Simulation summary

| crystal | space group | functional | result |
|---|---|---|---|
| Au5ZnSn | P4/mmm | r2SCAN | 5p-projected electron count per Sn site in the occupied bands 2.9; mean energy of the filled tin 5p states measured from the Fermi level -4.10 eV |
| NiPtSi2 | P4mm | r2SCAN | minimum nickel–silicon bond distance d_min 2.29 Å; minimum platinum–silicon bond distance d_min 2.40 Å |
| Nb4FeNi | P4/mcc | r2SCAN | average Bader volume of Nb 16.3 Å³; average Bader volume of Fe 14.6 Å³; average Bader volume of Ni 14.5 Å³ |
| Ba2RhNbO6 | P6_3/mmc | r2SCAN | hole effective mass in the ab plane 3.0 m_0; hole eff. mass (c direction) 18 m_0 |
| K3NaTe2 | Ibam | r2SCAN+rVV10 | electron effective mass along b 0.26 m_0; electron m* (∥ a) 0.27 m_0; effective electron mass in the c direction 0.28 m_0 |
| C8H16CuN8Pt | P-1 | r2SCAN+rVV10 | electron density-of-states effective mass 7.7 m_0; CB effective density of states at 300 K 5.3e+20 cm⁻³; energy offset of the next same-spin conduction band 0.69 eV; energy separation to the opposite-spin conduction band minimum 0.75 eV; hole effective mass 28 m_0; DOS effective mass m*_DOS (holes) 11 m_0 |
| Ti2MoRh9 | P4/mmm | r2SCAN | real relative permittivity (n² − k²) at 633 nm -0.14; optical dielectric constant (imaginary part, 633 nm) 51 |
| CoNiPd | I4mm | r2SCAN | DOS at the Fermi level 0.74 per eV per atom |
| magnesium orthovanadate | R-3m | r2SCAN shifted to the HSE06 gap | ordinary-ray index of refraction at a wavelength of 589 nm 2.06; index of refraction for c-polarized light (589 nm) 1.96 |
| GeRuSe | Pmn2_1 | r2SCAN | modulus of the ruthenium nuclear quadrupole coupling e²Qq/h 158 MHz; maximum ruthenium nuclear quadrupole resonance (NQR) frequency 42.4 MHz; principal component of the electric field gradient at the selenium site -12.2 ×10²¹ V/m²; selenium electric field gradient (EFG) asymmetry parameter 0.97 |
| Sc2Co | I4/mcm | r2SCAN with spin–orbit coupling | magneto-crystalline anisotropy energy density K_MCA -0.21 MJ/m³; magnetocrystalline energy -0.075 meV per magnetic atom |
| Cs2NbCl6 | I4/mmm | r2SCAN+rVV10 | hole effective mass in the ab plane 6.9 m_0 |